## Ge3Pb2C3 (space group P-6m2)
r²SCAN+rVV10 results
cell volume per atom: 22.6 Å³ per atom